Computed values

La₂Rh₂Pd₄B in P4/mmm, tetragonal was studied in r2SCAN, where its real part of the dielectric function at 633 nm equals 17 and its optical dielectric constant (imaginary part, 633 nm) equals 28.

Within r2SCAN, Mg₂Pd₂In in Immm, orthorhombic is found to have a real part of the dielectric function at 633 nm of -6.3 and an optical dielectric constant (imaginary part, 633 nm) of 6.8.